{"formula": "bare α-quartz SiO2(0001), closed by siloxane bridges", "case": "band of the antisymmetric N-C stretch of CH3 bonded to N (mixed with the rock of CH3 bonded to N; one mode per cell) at the reacting site after the step SiMe3(NMe2) → SiMe3* + NMe2*, 1.4 nm² cell", "xc": "r2SCAN+rVV10", "remark": "such values missed their lab check in r2SCAN+rVV10; the product may have lower forms", "harmonic wavenumber [cm^-1]": 1190, "harmonic freq. (deuterated, H → D) [cm^-1]": 1172}